Simulation summary

Crystal, Space group, Functional, Result
Ba2LuSbO6, Fm-3m, DFT-r2SCAN, bulk over shear modulus 1.58; longitudinal sound speed 6.02 km/s; transverse sound speed 3.53 km/s; mean sound speed 3.91 km/s; Debye temperature 476 K; minimum lattice thermal conductivity 1.2 W/(m K)
Mn3C, Pnma, DFT-r2SCAN, field gradient Vzz (C) -0.98 ×10²¹ V/m²; field gradient's asymmetry (C) 0.95
NaCoS2, P-3m1, DFT-r2SCAN, electron density of states mass 3.3 m_e; effective density of conduction states at 300 K 1.5e+20 per cm³; distance to the next conduction band 0.31 eV; hole mass 3.3 m_e; hole density of states mass 11 m_e; effective density of valence states at 300 K 9e+20 per cm³
ZnAlON, Pca2_1, DFT-r2SCAN, elastic constant (C44) 55.8 GPa; elastic constant (C55) 61.4 GPa; elastic constant (C66) 64.6 GPa
Mg5Pd2AuIn2, P4/mbm, DFT-r2SCAN, width of hyperbolic range 0.00 eV; mean interband ε2 from 800 to 2500 nm 58
C14H18O10S2, P-1, r2SCAN+rVV10, elastic constant (C45) -0.7 GPa; elastic constant (C46) -3.0 GPa; elastic constant (C56) -1.3 GPa
TaCoRhGa, F-43m, DFT-r2SCAN, interband onset 0.87 eV; sunlight absorbed by an opaque piece 49 %; daylight through a 10 nm film 15 %; mean interband ε2 from 800 to 2500 nm 11
BaAu2GeSeS3, P1, r2SCAN+rVV10, mean Bader charge (Ba) 1.55 e; mean Bader charge (Au) 0.05 e; mean Bader charge (Ge) 1.29 e; mean Bader charge (Se) -0.62 e; mean Bader charge (S) -0.78 e
MgRh4Si6, I-42m, DFT-r2SCAN, elastic constant (C11) 290 GPa; elastic constant (C12) 106 GPa; elastic constant (C13) 99.3 GPa; elastic constant (C33) 312 GPa; elastic constant (C44) 86.4 GPa; elastic constant (C66) 45.2 GPa
Sc4IrZnGa2, R-3m, DFT-r2SCAN, "electrons per atom (filled shells, Ga 4s) 1.3; band centre from the Fermi level (filled shells, Ga 4s) -6.91 eV; electrons per atom (filled shells, Ga 4p) 2.8; band centre from the Fermi level (filled shells, Ga 4p) -2.62 eV"
Pd3Pb2As, Cmc21, DFT-r2SCAN, unscreened plasma energy of free electrons 3.57 eV; least unscreened plasma energy over polarisations 3.36 eV; lowest plasmon 11.56 eV; plasmonic quality −ε1/ε2 at 633 nm 0.33; sunlight absorbed by an opaque piece 36 %; daylight through a 10 nm film 23 %
BaLa2Ti3O10, Cmcm, DFT-r2SCAN, shear modulus 69.7 GPa; Young's modulus 179 GPa; Poisson ratio 0.28; density 5.60 g/cm³; hydrostatic bulk modulus 132 GPa; universal anisotropy index 0.79